Simulation summary

r2SCAN+rVV10 gives TiIrSe4 (No. 12) a theoretical band gap of 0.00 eV. DFT-r2SCAN predicts that AgRu2(P2O7)2 (010) (No. 2) (PO-terminated, with a half layer of O and O beneath) has a work function of 5.06 eV. DFT-HSE06 predicts that HgCd3Te4 (110) (No. 215) (HgCdTe2-terminated, with Cd2Te2 beneath, from the bulk band edges) has an ionization energy of 5.65 eV. DFT-r2SCAN gives the (10-11) surface of Sc4S (R-3m) (ending in Sc over Sc and S) a surface energy of 1.21 J/m2. DFT-r2SCAN gives a dilute Al solute in Zr3CuO (Cmcm) (remark: it replaces Cu) a heat of solution at saturation of 0.21 eV and a change of volume of 4.4 Å³ per solute atom. DFT-r2SCAN predicts that Sc4SiSe3 (100) (No. 139) (Sc4SiSe3-terminated, with Sc4SiSe3 beneath) has a surface energy of 0.62 J/m2. r2SCAN with HSE06 band edges gives interstitial S in HoCuS2 (Pnma) (in the growth that favours it most) (remark: further charges may be stable) a formation energy with Fermi level at valence band top (charge 0) of 1.31 eV and a formation energy with Fermi level at valence band top (charge -2) of 4.77 eV. r2SCAN+U predicts that a random alloy of Ni0.5Co0.5TiO3 (R-3) has a formation energy of -2.49 eV/atom. DFT-r2SCAN predicts that O on As's site in zinc-blende GaAs (F-43m) (remark: the host may rearrange around O_As(-1)) has a metastable transition level above valence band (0/-1) of 0.70 eV. DFT-r2SCAN predicts that a chemically disordered alloy of Ir1−xPdx (x = 0.508) (No. 225) has a mixing energy of 116.5 meV/atom, an interaction parameter of 0.466 eV per shared site, a net spin moment of 0.00 μB/atom, a density of 17.02 g/cm³ and a volume above Vegard's law of -0.6 %. r2SCAN with HSE06 band edges predicts that a vacant Hg site (VHg) in defect chalcopyrite HgAl2Se4 (No. 82) (in the growth that favours it most) (remark: further charges may be stable) has a formation energy with Fermi level in mid gap of 1.32 eV. DFT-HSE06 predicts that the (102) surface of GdBi2O4I (P4/mmm) (ending in O over O and GdBi2I, from the bulk band edges) has an electron affinity of 3.98 eV. DFT-r2SCAN gives CaTiSiO5 (100) (No. 15) (O-terminated, with O and CaTiSiO beneath, from the bulk band edges) an ionization energy of 7.37 eV. r2SCAN with HSE06 band edges predicts that a F dopant on a S site (FS) in Be2SeS (No. 122) has a unpaired electrons (charge +1) of 0.00, a unpaired electrons (charge 0) of 1 and a unpaired electrons (charge -1) of 0.00. r2SCAN+U gives CoSn(BO3)2 (10-14) (No. 148) (terminated by 2 O, with CoSnB2O2 beneath) an outer atoms move out from slab middle (O) of -0.02 Å. r2SCAN+rVV10 with HSE06 band edges predicts that an Al interstitial (Al_i) in Sr3Al2As4 (No. 15) has a unpaired electrons (charge +3) of 0.00, a unpaired electrons (charge +2) of 1, a unpaired electrons (charge +1) of 0.00, a unpaired electrons (charge 0) of 1, a unpaired electrons (charge -1) of 0.00 and a unpaired electrons (charge -2) of 1. DFT-r2SCAN gives Zn5TeSe4 (11-20) (No. 160) (Zn5TeSe4-terminated, with Zn5TeSe4 beneath) a tensile surface stress averaged over directions of 0.3 N/m. r2SCAN+rVV10 predicts that BaYCuSe3 (010) (No. 63) (terminated by a half layer of Ba, with a half layer of Ba and 2 Se beneath, from the bulk band edges) has an ionization energy of 2.23 eV. DFT-HSE06 predicts that BiCdI (P21/m) has a theoretical layer band gap of 2.26 eV. DFT-r2SCAN predicts that a neutral vacant B site (VB) in Mo5B2P (No. 140) (B-rich) has a unrelaxed formation energy of 1.80 eV and a change of net moment of 0.0 μB. r2SCAN with HSE06 band edges gives a Ni dopant on a Mg site (NiMg) in Bi2MgO4 (No. 12) a unpaired electrons (charge +2) of 0.00, a unpaired electrons (charge +1) of 1 and a unpaired electrons (charge 0) of 2. DFT-HSE06 predicts that the (111) surface of C10H12Br4N2Pb (C2/m) (ending in Br over Br and 2 H, from the bulk band edges) has an ionization energy of 6.18 eV. DFT-HSE06 predicts that BaP2 (10-1) (No. 14) (terminated by a half layer of Ba, with Ba and P beneath, from the bulk band edges) has an ionization energy of 3.57 eV. r2SCAN with HSE06 band edges predicts that a C dopant on an O site (CO) in hexagonal Y2O3 (No. 164) (site 1a at 0 0 0, in the growth that favours it most) (remark: further charges may be stable) has a formation energy with Fermi level at valence band top (charge +4) of -7.29 eV, a formation energy with Fermi level at valence band top (charge +3) of -4.83 eV, a formation energy with Fermi level at valence band top (charge +2) of -2.46 eV, a formation energy with Fermi level at valence band top (charge +1) of 0.24 eV, a formation energy with Fermi level at valence band top (charge 0) of 2.95 eV and a formation energy with Fermi level at valence band top (charge -1) of 5.68 eV.